Calculated properties

RbCl (space group Pm-3m, cubic), ε_biax = +1% in the (110) plane
functional: PBEsol
average electron effective mass: 0.36 m₀
expt.: unstrained RbCl (Fm-3m): electron mass 1.03 m_e (polaron mass, cyclotron resonance)

WMoO4 (space group P-6m2)
functional: r2SCAN+rVV10
average electron effective mass: 0.63 m₀

HgSr2B2O6 (space group R-3m, rhombohedral)
functional: LAK
average electron effective mass: 0.39 m₀

BiSbSeTe2, sheet, +0.8% uniaxial strain in its plane, at right angles to a shortest lattice vector
functional: PBE
average electron effective mass: 0.10 m₀

ordered GaP0.2As0.6Sb0.2 (space group Cm, monoclinic)
functional: r²SCAN
average electron effective mass: 0.06 m₀

Mo4S5Se3 (space group P3m1), -1.2% biaxial strain in the (0001) plane
functional: optB88-vdW
average electron effective mass: 0.70 m₀

ZrSi5N8 (space group Pm, monoclinic)
functional: AM05
average electron effective mass: 1.11 m₀

ordered Ga0.5Al0.5N (space group Cm, monoclinic), ε_biax = -1% in the (001) plane
functional: PBE
average electron effective mass: 0.24 m₀

zhangpeishanite (BaFCl)
functional: PBE
average electron effective mass: 0.57 m₀

BiSbTe3, 2D sheet, under an in-plane biaxial strain of +1%
functional: PBEsol
average electron effective mass: 0.09 m₀

AlGa2N3 (space group P3m1, trigonal), at a pressure of 6 GPa
functional: GLLB-SC
average electron effective mass: 0.26 m₀

ordered Ba0.5Sr0.5Zr0.5Ti0.5O3 (space group Pmm2, orthorhombic), -2.4% strain along the [001] axis, no transverse cell relaxation
functional: LAK
average electron effective mass: 0.68 m₀